Computed values

Within r2SCAN+rVV10, against HSE06's band edges, a hydrogen interstitial defect in C4N5S3 [P21/c, No. 14] is found to have an ionization energy of the deepest defect level, measured from the nearer band edge of 0.13 eV, a donor ionization energy of 0.13 eV and a defect formation energy of interstitial hydrogen in the +1 charge state for EF at the top of the valence band of -0.06 eV. A hydrogen interstitial defect in Cl6TaTe2 [P-1, No. 2] was studied in a hydrogen-like model (on r2SCAN+rVV10's band mass) (remark: a hydrogen-like estimate), where its ionization energy of the deepest defect level, measured from the nearer band edge equals 0.11 eV and its donor ionization energy equals 0.11 eV. N on O's site in (COS)(CO2)7 [R3] was studied in r2SCAN+rVV10, against HSE06's band edges, where its ionization energy of the deepest defect level, measured from the nearer band edge equals 2.16 eV, its acceptor PL peak energy equals 1.69 eV and its classical capture barrier equals 1.55 eV. Within r2SCAN+rVV10, against HSE06's band edges, a sulfur-for-chlorine substitution in AsCl2PSi2 [P3, No. 143] is found to have an ionization energy of the deepest defect level, measured from the nearer band edge of 1.60 eV, an acceptor PL peak energy of 1.22 eV and a classical capture barrier of 0.99 eV. A nitrogen-for-oxygen substitution in Al6Cu7GaO14 [P63/m, No. 176] was studied in r2SCAN, against HSE06's band edges, where its ionization energy of the deepest defect level, measured from the nearer band edge equals 0.73 eV, its acceptor ionization energy equals 0.73 eV, its classical capture barrier equals 7.84 eV and its acceptor PL peak energy equals 2.43 eV. S on Cl's site in MgZnGeSeBrCl3 [Pm] was studied in r2SCAN+rVV10, against HSE06's band edges (remark: relaxed again to a c axis 7% shorter than its try's), where its ionization energy of the deepest defect level, measured from the nearer band edge equals 1.15 eV and its acceptor transition level of the dopant relative to the valence-band maximum equals 1.15 eV. Within r2SCAN, against HSE06's band edges, a gold interstitial defect in BeO2Zn [I-42d, No. 122] is found to have an ionization energy of the deepest defect level, measured from the nearer band edge of 1.16 eV. An antimony-for-tellurium substitution in SeTe2Zn3 [Cc, No. 9] was studied in r2SCAN+rVV10, against HSE06's band edges, where its ionization energy of the deepest defect level, measured from the nearer band edge equals 0.56 eV and its acceptor ionization energy equals 0.56 eV. A hydrogen interstitial defect in Ca3MgSnTe5 [P3m1, No. 156] was studied in r2SCAN+rVV10, against HSE06's band edges, where its ionization energy of the deepest defect level, measured from the nearer band edge equals 0.17 eV, its acceptor ionization energy equals 0.17 eV and its defect formation energy of interstitial hydrogen in the +1 charge state for EF at the top of the valence band equals 1.02 eV. A hydrogen interstitial defect in Ca4Sn3Te7 [R-3m, No. 166] was studied in r2SCAN+rVV10, against HSE06's band edges, where its ionization energy of the deepest defect level, measured from the nearer band edge equals 0.17 eV, its donor ionization energy equals 0.72 eV, its acceptor ionization energy equals 0.17 eV and its defect formation energy of interstitial hydrogen in the +1 charge state for EF at the top of the valence band equals 1.70 eV. A tin-for-antimony substitution in SbBr3 (antimony(III) bromide) [Pnma, No. 62] was studied in r2SCAN+rVV10, against HSE06's band edges, where its ionization energy of the deepest defect level, measured from the nearer band edge equals 1.40 eV, its donor ionization energy equals 2.46 eV and its acceptor transition level of the dopant relative to the valence-band maximum equals 1.40 eV. A hydrogen interstitial defect in AgGaTe3Zn [Cm, No. 8] was studied in r2SCAN+rVV10, against HSE06's band edges, where its ionization energy of the deepest defect level, measured from the nearer band edge equals 0.48 eV, its donor ionization energy equals 0.49 eV, its acceptor ionization energy equals 0.48 eV and its defect formation energy of interstitial hydrogen in the +1 charge state for EF at the top of the valence band equals 1.31 eV. Within r2SCAN, against HSE06's band edges, a nitrogen-for-oxygen substitution in ordered CuIn0.5Ga0.5O2 [P-3m1, No. 164] is found to have an ionization energy of the deepest defect level, measured from the nearer band edge of 0.56 eV, an acceptor ionization energy of 0.56 eV, a classical capture barrier of 1.63 eV and an acceptor PL peak energy of 1.12 eV. A beryllium-for-aluminum substitution in AlCdGaSe4 [I-4, No. 82] was studied in r2SCAN+rVV10, against HSE06's band edges, where its ionization energy of the deepest defect level, measured from the nearer band edge equals 0.85 eV and its acceptor transition level of the dopant relative to the valence-band maximum equals 0.85 eV. A lead-for-bismuth substitution in α-Bi2O5Se was studied in r2SCAN+rVV10, against HSE06's band edges, where its ionization energy of the deepest defect level, measured from the nearer band edge equals 1.14 eV, its donor ionization energy equals 2.92 eV and its acceptor ionization energy equals 1.14 eV. A gold-for-mercury substitution in Ag2HgS4Sn [Pmn21, No. 31] was studied in r2SCAN+rVV10, against HSE06's band edges, where its ionization energy of the deepest defect level, measured from the nearer band edge equals 0.50 eV, its acceptor ionization energy equals 0.53 eV, its classical capture barrier equals 0.18 eV and its acceptor PL peak energy equals 0.35 eV. Within a hydrogen-like model (on r2SCAN+rVV10's band mass), interstitial H in MgHg3S4 [P-43m] (remark: a hydrogen-like estimate) is found to have an ionization energy of the deepest defect level, measured from the nearer band edge of 0.01 eV and a donor ionization energy of 0.01 eV. Within r2SCAN+rVV10, against HSE06's band edges, an arsenic-for-selenium substitution in LaNaSe2 [I41/amd, No. 141] is found to have an ionization energy of the deepest defect level, measured from the nearer band edge of 1.22 eV, a donor ionization energy of 2.10 eV and an acceptor transition level of the dopant relative to the valence-band maximum of 1.22 eV. A hydrogen interstitial defect in AsGaSe [Pnma, No. 62] was studied in r2SCAN+rVV10, against HSE06's band edges, where its ionization energy of the deepest defect level, measured from the nearer band edge equals 0.74 eV, its donor ionization energy equals 0.74 eV, its acceptor ionization energy equals 1.19 eV and its defect formation energy of interstitial hydrogen in the +1 charge state for EF at the top of the valence band equals 0.45 eV. Within r2SCAN+rVV10, against HSE06's band edges, a hydrogen interstitial defect in AlAs3In2 [C2221, No. 20] is found to have an ionization energy of the deepest defect level, measured from the nearer band edge of 0.38 eV, a donor ionization energy of 0.38 eV, an acceptor ionization energy of 0.83 eV and a defect formation energy of interstitial hydrogen in the +1 charge state for EF at the top of the valence band of 1.11 eV. A gallium-for-silicon substitution in Al5As9Be2Si2 [C222, No. 21] was studied in a hydrogen-like model (on r2SCAN's band mass) (remark: a hydrogen-like estimate), where its ionization energy of the deepest defect level, measured from the nearer band edge equals 0.06 eV and its Ga acceptor binding energy measured from the VBM equals 0.06 eV. Within r2SCAN+rVV10, against HSE06's band edges, a sulfur-for-chlorine substitution in Cl3CsHg [P32, No. 145] is found to have an ionization energy of the deepest defect level, measured from the nearer band edge of 1.09 eV, a donor ionization energy of 1.09 eV and an acceptor transition level of the dopant relative to the valence-band maximum of 1.09 eV. Within r2SCAN, against HSE06's band edges, a germanium-for-arsenic substitution in As4BeMgSi2 [I-4, No. 82] is found to have an ionization energy of the deepest defect level, measured from the nearer band edge of 0.82 eV, an acceptor ionization energy of 0.97 eV, a classical capture barrier of 0.27 eV and an acceptor PL peak energy of 0.54 eV. A hydrogen interstitial defect in Al3AsP2 [Imm2, No. 44] was studied in r2SCAN+rVV10, against HSE06's band edges, where its ionization energy of the deepest defect level, measured from the nearer band edge equals 0.99 eV, its donor ionization energy equals 0.99 eV, its acceptor ionization energy equals 1.14 eV and its defect formation energy of interstitial hydrogen in the +1 charge state for EF at the top of the valence band equals 0.97 eV.